{"compound": "orthorhombic Ga2Mg5Ba(010)", "space_group": "Immm, #71", "system": "12.2 Å thin film", "method": "r²SCAN", "average nearest-neighbor distance [Å]": 2.868, "film thickness (nucleus to nucleus) [Å]": 10.94, "minimum distance between any two atoms [Å]": 2.717}
{"compound": "orthorhombic InHg2CsSe4(010)", "space_group": "I222, #23", "system": "12.6 Å thin film", "method": "HSE06", "average nearest-neighbor distance [Å]": 2.642, "film thickness (nucleus to nucleus) [Å]": 11.63, "minimum distance between any two atoms [Å]": 2.451}
{"compound": "SiSe", "space_group": "Cmc21", "system": "sheet, 3 layers", "method": "r²SCAN+D3(BJ)", "average nearest-neighbor distance [Å]": 2.298, "height difference Δz between the highest and lowest atoms [Å]": 18.27, "average layer-to-layer distance [Å]": 7.025}
{"compound": "tetragonal MoNb7(100)", "space_group": "I4/mmm, #139", "system": "9.2 Å thin film", "method": "r²SCAN", "average nearest-neighbor distance [Å]": 2.723, "film thickness (nucleus to nucleus) [Å]": 6.890, "minimum distance between any two atoms [Å]": 2.668}
{"compound": "tetragonal RbCl2F(110)", "space_group": "P4/mmm, #123", "system": "14.0 Å thin film", "method": "HSE06", "average nearest-neighbor distance [Å]": 2.331, "film thickness (nucleus to nucleus) [Å]": 11.53, "minimum distance between any two atoms [Å]": 2.029}
{"compound": "monoclinic V3SrO8(100)", "space_group": "C2/m, #12", "system": "4.3 Å thin film", "method": "r²SCAN", "average nearest-neighbor distance [Å]": 1.793, "film thickness (nucleus to nucleus) [Å]": 2.046, "minimum distance between any two atoms [Å]": 1.609}
{"compound": "rhombohedral CuAu2Sr(10-10)", "space_group": "R-3m, #166", "system": "3.8 Å thin film", "method": "r²SCAN", "average nearest-neighbor distance [Å]": 2.701, "film thickness (nucleus to nucleus) [Å]": 3.110, "minimum distance between any two atoms [Å]": 2.523}
{"compound": "tetragonal SnCd4Se5(100)", "space_group": "I4/mmm, #139", "system": "8.1 Å thin film", "method": "r²SCAN", "average nearest-neighbor distance [Å]": 2.639, "film thickness (nucleus to nucleus) [Å]": 8.229, "minimum distance between any two atoms [Å]": 2.559}